DFT results

| Crystal | System | Method | Remark | Result |
|---|---|---|---|---|
| gaseous InMe2(dmp) | name: (3-dimethylaminopropyl)dimethylindium (DADI) | ωB97M-V without VV10//ωB97X-D3(BJ) | not checked against measurements | static isotropic electronic polarizability α_iso 19.7 Å^3 |
| anatase TiO2 with 1 Ca for Ti and 1 O vacancy in 16 formula units | lowest arrangement found, stress-free, space group Pm | r²SCAN+rVV10 | not checked against measurements | mean Ti–X distance (X = bonded atom) 1.933 angstrom; ECoN(Ti) 5.7; mean Ca–X distance (X = bonded atom) 2.238 angstrom; ECoN(Ca) 5.4 |